With EAM (force field), we obtain for Pt5Pd [P4/mmm, #123] a shear modulus (Hill average) of 63.38 GPa, a Young's modulus (Hill average) of 176.6 GPa, an elastic constant C11 of 371.3 GPa, an elastic constant C12 of 214.3 GPa, an elastic constant C13 of 245.9 GPa and an elastic constant C33 of 332.6 GPa.